Task: estimate the scalar-relativistic LDA result for the isolated neutral Ar–Sr diatomic system (lowest state found, head-on (180° c.m. scattering), c.m. energies) (remark: not checked against measurements).
Answer: r_min(E = 1 eV) 2.374 Å, r_min(E = 3 eV) 2.077 Å, r_min(E = 10 eV) 1.747 Å, r_min(E = 30 eV) 1.430 Å, r_min(E = 100 eV) 1.083 Å and r_min(E = 300 eV) 0.804 Å

Q: What does scalar-relativistic LDA give for an isolated pair of neutral Cr and Pd atoms (lowest electronic state found, head-on collision, by centre-of-mass energy) (remark: not checked against measurements)?
A: The r_min(E = 1000 eV) is 0.599 Å and the r_min(E = 3000 eV) is 0.4179 Å.

Task: estimate the scalar-relativistic ωB97M-V result for the isolated neutral Ge–I diatomic system (lowest state found, head-on (180° c.m. scattering), c.m. energies) (remark: not checked against measurements).
Answer: r_min(E = 1 eV) 1.939 Å, r_min(E = 3 eV) 1.856 Å, r_min(E = 10 eV) 1.680 Å, r_min(E = 30 eV) 1.448 Å, r_min(E = 100 eV) 1.153 Å and r_min(E = 300 eV) 0.905 Å

Q: What does scalar-relativistic LDA give for an isolated pair of neutral Si and Nb atoms (lowest electronic state found, head-on collision, by centre-of-mass energy) (remark: not checked against measurements)?
A: The r_min(E = 1 eV) is 1.689 Å, the r_min(E = 3 eV) is 1.624 Å, the r_min(E = 10 eV) is 1.471 Å, the r_min(E = 30 eV) is 1.263 Å, the r_min(E = 100 eV) is 1.008 Å and the r_min(E = 300 eV) is 0.754 Å.

Task: estimate the scalar-relativistic r2SCAN result for the isolated neutral Ti–V diatomic system (lowest state found, head-on (180° c.m. scattering), c.m. energies) (remark: not checked against measurements; r2SCAN's free Ti atom has a configuration that isn't the lowest in CCSD(T); r2SCAN's free V atom has a configuration that isn't the lowest in CCSD(T)).
Answer: r_min(E = 1 eV) 1.478 Å, r_min(E = 3 eV) 1.415 Å, r_min(E = 10 eV) 1.289 Å, r_min(E = 30 eV) 1.118 Å and r_min(E = 100 eV) 0.894 Å

Task: estimate the scalar-relativistic PBE0 result for the isolated neutral S–Ca diatomic system (lowest state found, head-on (180° c.m. scattering), c.m. energies) (remark: not checked against measurements).
Answer: r_min(E = 1000 eV) 0.4492 Å and r_min(E = 3000 eV) 0.2907 Å

Task: estimate the scalar-relativistic LDA result for an isolated pair of neutral Cl and Ga atoms (lowest electronic state found, head-on collision, by centre-of-mass energy) (remark: not checked against measurements).
Answer: r_min(E = 1 eV) 1.562 Å, r_min(E = 3 eV) 1.510 Å, r_min(E = 10 eV) 1.385 Å, r_min(E = 30 eV) 1.199 Å, r_min(E = 100 eV) 0.936 Å and r_min(E = 300 eV) 0.708 Å

Task: estimate the scalar-relativistic CCSD(T) result for the isolated neutral Mn–Xe diatomic system (lowest state found, head-on (180° c.m. scattering), c.m. energies) (remark: not checked against measurements).
Answer: r_min(E = 1000 eV) 0.621 Å

Q: What does scalar-relativistic PBE0 give for the isolated neutral Ru–Tl diatomic system (lowest state found, head-on (180° c.m. scattering), c.m. energies) (remark: not checked against measurements)?
A: The r_min(E = 300 eV) is 0.991 Å, the r_min(E = 1000 eV) is 0.746 Å and the r_min(E = 3000 eV) is 0.547 Å.

Q: What does scalar-relativistic CCSD(T) give for the isolated neutral Y–Cs diatomic system (lowest state found, head-on (180° c.m. scattering), c.m. energies) (remark: not checked against measurements)?
A: The r_min(E = 10 eV) is 1.987 Å, the r_min(E = 30 eV) is 1.651 Å, the r_min(E = 100 eV) is 1.294 Å, the r_min(E = 300 eV) is 0.983 Å, the r_min(E = 1000 eV) is 0.708 Å and the r_min(E = 3000 eV) is 0.503 Å.

Q: What does scalar-relativistic r2SCAN give for an isolated pair of neutral Nb and La atoms (lowest electronic state found, head-on collision, by centre-of-mass energy) (remark: not checked against measurements)?
A: The r_min(E = 300 eV) is 0.966 Å, the r_min(E = 1000 eV) is 0.708 Å and the r_min(E = 3000 eV) is 0.510 Å.

Task: estimate the scalar-relativistic CCSD(T) result for the isolated neutral O–Ru diatomic system (lowest state found, head-on (180° c.m. scattering), c.m. energies) (remark: not checked against measurements).
Answer: r_min(E = 1 eV) 1.297 Å, r_min(E = 3 eV) 1.254 Å, r_min(E = 10 eV) 1.156 Å, r_min(E = 30 eV) 1.012 Å, r_min(E = 100 eV) 0.819 Å and r_min(E = 300 eV) 0.641 Å